According to DFT-r2SCAN, PtRh2Fe [Pmm2, No. 25] has a magnetic moment of 1.01 μB per atom.
According to DFT-r2SCAN, EuNiSi2 [Cmcm] has a magnetic moment of 0.00 μB per atom.